Calculations on the reaction O-InMe2* + H2O → O-InMe(OH)* + CH4 (co-reactant's ligand exchange; following O-H* + InMe3 → O-InMe2* + CH4; the grafted In is bonded to one O and one OH of the surface) on hydroxylated α-cristobalite SiO₂(101) with 4.9 single silanols per nm² (1.63 nm² cell) with HSE06-D3(BJ)//r²SCAN+rVV10 (remark: r2SCAN+rVV10 missed its lab check on barriers) yield an activation energy with respect to the adsorbed reactant of 1.27 eV, a saddle-point energy relative to the separated reactants of 0.49 eV and an energy barrier of the reverse surface reaction, from adsorbed products of 1.56 eV.